Crystal, Space group, System, Theory, Result
hexagonal Ba₃CaRu₂O₉, P6₃/mmc, -, r²SCAN and HSE06, "strongest infrared line wavenumber 662 cm-1; highest infrared intensity among the vibrational modes 4196 km/mol; infrared intensity sum 13151 km/mol; ωLO,max 779 cm-1"
orthorhombic Mg₃CdO₄, Cmmm, -, r2SCAN, "strongest infrared line wavenumber 293 cm-1; highest infrared intensity among the vibrational modes 1179 km/mol; infrared intensity sum 4977 km/mol; ωLO,max 660 cm-1"
tetragonal Sr₄CaS₅, I4/mmm, -, r²SCAN+rVV10 and r²SCAN, Fröhlich coupling constant α for holes 2.43; h⁺ polaron binding energy 92 meV; polaron effective mass mp* (holes) 1.5 m_0; mean LO phonon frequency ωLO 37 meV
orthorhombic SrLaAl₃O₇, Cmm2, -, r2SCAN, specific isochoric heat capacity cv at T = 298 K 0.509 kJ/(kg K)
orthorhombic SrB₅O₇F₃, Cmc2₁, -, r2SCAN, max. energy harvesting FoM 1.0 GPa
cubic Rb₂B₁₂H₁₂, Fm3̄, -, r2SCAN, position of the strongest Raman peak 2595 cm-1; strongest Raman peak area as % of total spectral area 30; Raman efficiency of the strongest peak 210 ×10⁻⁹ per cm per sr; Raman efficiency (total) 700 ×10⁻⁹ per cm per sr; ⟨ε∞⟩ 2.49
FeSi2, Cmce, -, r2SCAN, percent expansion of the a axis for 1% volume expansion 0.39; percent change in lattice parameter b per 1% change in volume 0.29; percentage lattice strain Δc/c at 1% volume dilatation 0.32
Li8NbO6, P-1, -, HSE06, electronic contribution to the dielectric constant 3.28; refractive index n 1.81; birefringence 0.025; normal-incidence reflectivity from ε∞ 0.083; αe 13.4 Å³ per formula unit
MnPtF6, R-3, at 300 K, r²SCAN+U, phonon frequency below which 50% of the heat is carried for a grain size of 100 nm 59 cm-1; phonon frequency below which 90% of the heat is carried for a grain size of 100 nm 162 cm-1
monoclinic BaBi₂Mo₄O₁₆, C2/c, -, r2SCAN, root mean square displacement (RMSD) of Ba along the crystallographic a axis at 298 K 0.129 Å; root-mean-square displacement of barium atoms along b at 298 K 0.100 Å; u_rms of Ba along c at 298 K 0.120 Å; root mean square displacement (RMSD) of Bi along the crystallographic a axis at 298 K 0.098 Å; root-mean-square displacement of bismuth atoms along b at 298 K 0.104 Å; u_rms of Bi along c at 298 K 0.104 Å
InF3, R-3c, -, r2SCAN, u_rms of In along c at 298 K 0.091 Å; square root of the mean-square displacement (MSD) of In along an axis normal to c at 298 K 0.101 Å; u_rms of F along c at 298 K 0.137 Å; square root of the mean-square displacement (MSD) of F along an axis normal to c at 298 K 0.132 Å
monoclinic Tm₂OS₂, P2₁/c, -, r2SCAN, "ωLO,max 513 cm-1"